{"formula": "Y3MgPd4", "sg": "No. 123", "xc": "r2SCAN", "unscreened Drude plasma frequency ħω_p [eV]": 5.23, "smallest eigenvalue of the unscreened plasma frequency tensor [eV]": 5.09, "energy of the lowest plasmon mode [eV]": 11.22, "plasmonic FOM (−Re ε/Im ε) at 633 nm": 1.4, "percentage of solar radiation absorbed by an opaque slab [%]": 34, "visible light transmission (VLT) through a 10 nm film [%]": 54}
{"formula": "SrCuF6", "sg": "No. 166", "xc": "r2SCAN", "unscreened Drude plasma frequency ħω_p [eV]": 1.70, "energy of the lowest plasmon mode [eV]": 1.07, "above-plasmon transparency window width [eV]": 0.13, "percentage of solar radiation absorbed by an opaque slab [%]": 80, "visible light transmission (VLT) through a 10 nm film [%]": 75, "average interband dielectric loss factor ε″ over the 800–2500 nm band": 0.68}
{"formula": "Sc8Te", "sg": "P-62m", "xc": "r2SCAN", "unscreened Drude plasma frequency ħω_p [eV]": 2.38, "smallest eigenvalue of the unscreened plasma frequency tensor [eV]": 1.21, "energy of the lowest plasmon mode [eV]": 13.82, "plasmonic FOM (−Re ε/Im ε) at 633 nm": 0.02, "percentage of solar radiation absorbed by an opaque slab [%]": 47, "visible light transmission (VLT) through a 10 nm film [%]": 24}
{"formula": "Ta3PdAu", "sg": "No. 107", "xc": "r2SCAN", "unscreened Drude plasma frequency ħω_p [eV]": 4.31, "smallest eigenvalue of the unscreened plasma frequency tensor [eV]": 2.59, "energy of the lowest plasmon mode [eV]": 15.91, "percentage of solar radiation absorbed by an opaque slab [%]": 43, "visible light transmission (VLT) through a 10 nm film [%]": 21, "width of the hyperbolic frequency range [eV]": 0.00}
{"formula": "CrPt2Au", "sg": "P4/mmm", "xc": "r2SCAN", "unscreened Drude plasma frequency ħω_p [eV]": 5.12, "smallest eigenvalue of the unscreened plasma frequency tensor [eV]": 4.86, "energy of the lowest plasmon mode [eV]": 21.95, "percentage of solar radiation absorbed by an opaque slab [%]": 36, "visible light transmission (VLT) through a 10 nm film [%]": 13, "width of the hyperbolic frequency range [eV]": 0.00}
{"formula": "PdTi6N4", "sg": "No. 63", "xc": "r2SCAN", "unscreened Drude plasma frequency ħω_p [eV]": 2.81, "smallest eigenvalue of the unscreened plasma frequency tensor [eV]": 1.88, "energy of the lowest plasmon mode [eV]": 11.92, "plasmonic FOM (−Re ε/Im ε) at 633 nm": 0.22, "percentage of solar radiation absorbed by an opaque slab [%]": 40, "visible light transmission (VLT) through a 10 nm film [%]": 28}
{"formula": "La4Ni3Zn", "sg": "Pmm2", "xc": "r2SCAN", "unscreened Drude plasma frequency ħω_p [eV]": 3.21, "smallest eigenvalue of the unscreened plasma frequency tensor [eV]": 2.43, "energy of the lowest plasmon mode [eV]": 11.77, "plasmonic FOM (−Re ε/Im ε) at 633 nm": 0.15, "percentage of solar radiation absorbed by an opaque slab [%]": 39, "visible light transmission (VLT) through a 10 nm film [%]": 23}
{"formula": "Cu2Au2In", "sg": "No. 12", "xc": "r2SCAN", "unscreened Drude plasma frequency ħω_p [eV]": 8.34, "smallest eigenvalue of the unscreened plasma frequency tensor [eV]": 7.98, "plasmonic FOM (−Re ε/Im ε) at 633 nm": 1.2, "percentage of solar radiation absorbed by an opaque slab [%]": 22, "visible light transmission (VLT) through a 10 nm film [%]": 36, "width of the hyperbolic frequency range [eV]": 0.00}
{"formula": "Y2GaSi2", "sg": "No. 12", "xc": "r2SCAN", "unscreened Drude plasma frequency ħω_p [eV]": 2.88, "smallest eigenvalue of the unscreened plasma frequency tensor [eV]": 2.50, "energy of the lowest plasmon mode [eV]": 15.03, "percentage of solar radiation absorbed by an opaque slab [%]": 47, "visible light transmission (VLT) through a 10 nm film [%]": 25, "width of the hyperbolic frequency range [eV]": 0.00}
{"formula": "Sc3Ru2Cd", "sg": "No. 123", "xc": "r2SCAN", "unscreened Drude plasma frequency ħω_p [eV]": 5.28, "smallest eigenvalue of the unscreened plasma frequency tensor [eV]": 5.11, "energy of the lowest plasmon mode [eV]": 11.97, "percentage of solar radiation absorbed by an opaque slab [%]": 44, "visible light transmission (VLT) through a 10 nm film [%]": 32, "width of the hyperbolic frequency range [eV]": 0.00}
{"formula": "Ti3PdC2", "sg": "No. 194", "xc": "r2SCAN", "unscreened Drude plasma frequency ħω_p [eV]": 3.57, "smallest eigenvalue of the unscreened plasma frequency tensor [eV]": 3.27, "energy of the lowest plasmon mode [eV]": 11.39, "percentage of solar radiation absorbed by an opaque slab [%]": 46, "visible light transmission (VLT) through a 10 nm film [%]": 25, "width of the hyperbolic frequency range [eV]": 0.00}
{"formula": "Ni3Cu", "sg": "No. 12", "xc": "r2SCAN", "unscreened Drude plasma frequency ħω_p [eV]": 6.44, "smallest eigenvalue of the unscreened plasma frequency tensor [eV]": 6.00, "energy of the lowest plasmon mode [eV]": 11.20, "plasmonic FOM (−Re ε/Im ε) at 633 nm": 0.74, "percentage of solar radiation absorbed by an opaque slab [%]": 27, "visible light transmission (VLT) through a 10 nm film [%]": 24}
{"formula": "Y4Rh3Ir", "sg": "No. 123", "xc": "r2SCAN", "unscreened Drude plasma frequency ħω_p [eV]": 4.16, "plasmonic FOM (−Re ε/Im ε) at 633 nm": 0.68, "percentage of solar radiation absorbed by an opaque slab [%]": 39, "visible light transmission (VLT) through a 10 nm film [%]": 47, "average interband dielectric loss factor ε″ over the 800–2500 nm band": 39}
{"formula": "Cu5Au2Zn4", "sg": "No. 12", "xc": "r2SCAN", "unscreened Drude plasma frequency ħω_p [eV]": 7.80, "smallest eigenvalue of the unscreened plasma frequency tensor [eV]": 7.41, "energy of the lowest plasmon mode [eV]": 10.43, "plasmonic FOM (−Re ε/Im ε) at 633 nm": 3.3, "percentage of solar radiation absorbed by an opaque slab [%]": 19, "visible light transmission (VLT) through a 10 nm film [%]": 47}
{"formula": "BaSr2Al4", "sg": "No. 71", "xc": "r2SCAN", "unscreened Drude plasma frequency ħω_p [eV]": 2.49, "smallest eigenvalue of the unscreened plasma frequency tensor [eV]": 2.06, "energy of the lowest plasmon mode [eV]": 10.12, "plasmonic FOM (−Re ε/Im ε) at 633 nm": 0.20, "percentage of solar radiation absorbed by an opaque slab [%]": 51, "visible light transmission (VLT) through a 10 nm film [%]": 41}
{"formula": "CaPtZn11", "sg": "No. 12", "xc": "r2SCAN", "unscreened Drude plasma frequency ħω_p [eV]": 5.49, "smallest eigenvalue of the unscreened plasma frequency tensor [eV]": 4.75, "energy of the lowest plasmon mode [eV]": 12.31, "plasmonic FOM (−Re ε/Im ε) at 633 nm": 0.76, "percentage of solar radiation absorbed by an opaque slab [%]": 26, "visible light transmission (VLT) through a 10 nm film [%]": 22}
{"formula": "La3Ni3Ge2", "sg": "Cmcm", "xc": "r2SCAN", "unscreened Drude plasma frequency ħω_p [eV]": 2.01, "smallest eigenvalue of the unscreened plasma frequency tensor [eV]": 1.55, "energy of the lowest plasmon mode [eV]": 12.76, "plasmonic FOM (−Re ε/Im ε) at 633 nm": 0.05, "percentage of solar radiation absorbed by an opaque slab [%]": 45, "visible light transmission (VLT) through a 10 nm film [%]": 29}
{"formula": "Nb14ZnSn", "sg": "P4/mmm", "xc": "r2SCAN", "unscreened Drude plasma frequency ħω_p [eV]": 4.33, "smallest eigenvalue of the unscreened plasma frequency tensor [eV]": 4.25, "energy of the lowest plasmon mode [eV]": 20.45, "plasmonic FOM (−Re ε/Im ε) at 633 nm": 0.31, "percentage of solar radiation absorbed by an opaque slab [%]": 34, "visible light transmission (VLT) through a 10 nm film [%]": 19}
{"formula": "RbPbBi", "sg": "Imm2", "xc": "r2SCAN+rVV10", "unscreened Drude plasma frequency ħω_p [eV]": 3.97, "smallest eigenvalue of the unscreened plasma frequency tensor [eV]": 0.43, "energy of the lowest plasmon mode [eV]": 10.67, "plasmonic FOM (−Re ε/Im ε) at 633 nm": 1.1, "percentage of solar radiation absorbed by an opaque slab [%]": 32, "visible light transmission (VLT) through a 10 nm film [%]": 34}
{"formula": "C15 PuAl2", "xc": "r2SCAN", "unscreened Drude plasma frequency ħω_p [eV]": 4.15, "energy of the lowest plasmon mode [eV]": 14.29, "plasmonic FOM (−Re ε/Im ε) at 633 nm": 0.06, "percentage of solar radiation absorbed by an opaque slab [%]": 40, "visible light transmission (VLT) through a 10 nm film [%]": 23, "average interband dielectric loss factor ε″ over the 800–2500 nm band": 43}
{"formula": "Ti2Al4C5", "sg": "R-3m", "xc": "r2SCAN", "unscreened Drude plasma frequency ħω_p [eV]": 2.61, "smallest eigenvalue of the unscreened plasma frequency tensor [eV]": 0.81, "energy of the lowest plasmon mode [eV]": 21.01, "percentage of solar radiation absorbed by an opaque slab [%]": 62, "visible light transmission (VLT) through a 10 nm film [%]": 49, "width of the hyperbolic frequency range [eV]": 0.32}
{"formula": "Ca2Rh3ZnGa4", "sg": "No. 115", "xc": "r2SCAN", "unscreened Drude plasma frequency ħω_p [eV]": 4.65, "smallest eigenvalue of the unscreened plasma frequency tensor [eV]": 3.85, "energy of the lowest plasmon mode [eV]": 13.71, "plasmonic FOM (−Re ε/Im ε) at 633 nm": 0.88, "percentage of solar radiation absorbed by an opaque slab [%]": 31, "visible light transmission (VLT) through a 10 nm film [%]": 35}
{"formula": "Fe2Zn3", "sg": "No. 139", "xc": "r2SCAN", "unscreened Drude plasma frequency ħω_p [eV]": 6.46, "energy of the lowest plasmon mode [eV]": 14.85, "plasmonic FOM (−Re ε/Im ε) at 633 nm": 0.43, "percentage of solar radiation absorbed by an opaque slab [%]": 34, "visible light transmission (VLT) through a 10 nm film [%]": 30, "width of the hyperbolic frequency range [eV]": 0.00}
{"formula": "Al2Ti5N3", "sg": "No. 166", "xc": "r2SCAN", "unscreened Drude plasma frequency ħω_p [eV]": 2.93, "smallest eigenvalue of the unscreened plasma frequency tensor [eV]": 2.28, "energy of the lowest plasmon mode [eV]": 15.99, "plasmonic FOM (−Re ε/Im ε) at 633 nm": 0.02, "percentage of solar radiation absorbed by an opaque slab [%]": 44, "visible light transmission (VLT) through a 10 nm film [%]": 23}